At the PET-MAD-S 1.6 (machine-learned potential) level, BeZn₃Se₂S₂ in Cmm2 shows a transverse acoustic velocity v_T in polycrystalline form of 2.919 km/s and an elastic Debye temperature θ_D of 358.4 K.